Calculated properties

At the r²SCAN level, KAt [Pm-3m] shows a formation energy of -1.5 eV per atom.